DFT results

Q: What does DFT-r2SCAN give for Pd5SbP (P4/mmm, tetragonal)?
A: The absorption of a small sphere in water (400 to 700 nm) is 16 μm²/μm³ and the absorption of a small sphere in water (700 to 1350 nm) is 6.7 μm²/μm³.

Task: estimate the DFT-r2SCAN result for CaIrInSn intermetallic (Cmc2_1, orthorhombic).
Answer: absorption of a small sphere in water (400 to 700 nm) 19 μm²/μm³ and absorption of a small sphere in water (700 to 1350 nm) 6.4 μm²/μm³